Computed values

Within DFT (PBE), Na₆O₂BrI (P4/mmm, #123) (ε_biax = -0.5% in the (100) plane) is found to have an electron effective mass m* of 0.29 mₑ.